Calculated properties

With PBEsol, we obtain for a Ga atom occupying a Si lattice site in rhombohedral ZnSiO3 [R32, #155] (substitution level 1/8) (remark: doubtful) a net spin magnetisation per cell of 0.226 μ_B and a highest spin moment of any atom of 0.019 μ_B.